First-principles data

r2SCAN on r2SCAN+rVV10 geometries gives intact adsorbed RuCpEt(CO)2 on adsorbate-free Ru(0001) (coverage 0.99 per nm²) (remark: at best metastable, as a reacted form is lower) a work function Φ of the adsorbate/substrate system of 3.95 eV. r2SCAN on r2SCAN+rVV10 geometries gives intact adsorbed Si2Cl6 on Ir(111) with a quarter monolayer of O adsorbed at fcc hollows in a (2×2) pattern (coverage 0.98 per nm²) (remark: at best metastable, as a reacted form is lower) a work function Φ of the adsorbate/substrate system of 5.31 eV.